Calculated properties

We ran DFT (r2SCAN) on Sc-doped polar orthorhombic ZrO2 (Pca2₁) with Sc on 12.5% of cation sites and charge-compensating vacancies on 3.12% of O sites ((001) film at 0% biaxial strain, one quasi-random Zr28Sc4O62 cell, single domain, axis 1 the long one and 3 along the polarization as counted from fluorite) (remark: not checked against measurements) and found that its elastic stiffness coefficient c44 (Voigt notation) is 66 GPa, its elastic stiffness coefficient c55 (Voigt notation) is 55 GPa and its elastic stiffness coefficient c66 (Voigt notation) is 85 GPa.
When Gd-doped polar orthorhombic Hf0.75Zr0.25O2 (Pca2₁) with Gd on 6.25% of cation sites and charge-compensating vacancies on 1.56% of O sites (stress-free, one quasi-random Hf23Zr7Gd2O63 cell, single domain, axis 1 the long one and 3 along the polarization as counted from fluorite) is calculated with hybrid DFT (HSE06) (remark: not checked against measurements), the elastic stiffness coefficient c44 (Voigt notation) is 90 GPa, the elastic stiffness coefficient c55 (Voigt notation) is 77 GPa and the elastic stiffness coefficient c66 (Voigt notation) is 116 GPa.
When polar orthorhombic (Pca21) ZrO2 with Ca on 6.25% of the cation sites and compensating vacancies on 3.12% of the O sites ((001) film at 0% biaxial strain, one quasi-random Zr30Ca2O62 cell, single domain, axis 1 the long one and 3 along the polarization as counted from fluorite) is calculated with DFT (r2SCAN) (remark: not checked against measurements; the polar phase is strongly distorted), the elastic stiffness coefficient c44 (Voigt notation) is 70 GPa, the elastic stiffness coefficient c55 (Voigt notation) is 60 GPa and the elastic stiffness coefficient c66 (Voigt notation) is 81 GPa.
We ran r2SCAN+rVV10 on Ba-doped polar orthorhombic HfO2 (Pca2₁) with Ba on 6.25% of cation sites and charge-compensating vacancies on 3.12% of O sites ((111) film at 0% biaxial strain, one quasi-random Hf30Ba2O62 cell, single domain, axis 1 the long one and 3 along the polarization as counted from fluorite) (remark: not checked against measurements) and found that its elastic stiffness coefficient c44 (Voigt notation) is 93 GPa, its elastic stiffness coefficient c55 (Voigt notation) is 84 GPa and its elastic stiffness coefficient c66 (Voigt notation) is 112 GPa.